Simulation summary

Q: What does hybrid DFT (HSE06) give for Rh on Si's site in Si2CN4 (space group Aea2)?
A: The nearest-neighbour Rh–N distance, charge state +1 is 1.82 Å, the off-centre displacement of the Rh atom at charge +1 is 0.23 Å, the nearest-neighbour Rh–N distance, charge state 0 is 1.93 Å, the off-centre displacement of the Rh atom at charge 0 is 0.31 Å, the nearest-neighbour Rh–N distance, charge state -1 is 1.97 Å and the off-centre displacement of the Rh atom at charge -1 is 0.44 Å.